At the PET-OMAD-S (machine-learned potential) level, Cu3ScY2 (P4/mmm, #123) shows a VRH shear modulus G of 35.56 GPa, an aggregate Young's modulus Y (VRH) of 92.55 GPa, a c11 of 115.4 GPa, a c12 of 58.48 GPa, a c13 of 57.55 GPa and a c33 of 120.9 GPa.